DFT results

rhombohedral Zn2Ga2C3 (space group R3m, #160) by PET-OMat-S (machine-learned potential) (remark: without LO-TO splitting) -> highest optical phonon frequency at Γ 577 cm^-1
hexagonal Zn2SSe (space group P63mc, #186), ε_biax = +2% in the (0001) plane by PET-OMat-S (machine-learned potential) (remark: without LO-TO splitting) -> highest optical phonon frequency at Γ 311 cm^-1
trigonal CdHg3S2Se2 (space group P3m1, #156) by PET-OMAD-S (machine-learned potential) (remark: without LO-TO splitting) -> highest optical phonon frequency at Γ 269 cm^-1
Mn2SbCl (space group P-6m2) by MACE-MPA-0 (machine-learned potential) (remark: without LO-TO splitting) -> highest optical phonon frequency at Γ 143 cm^-1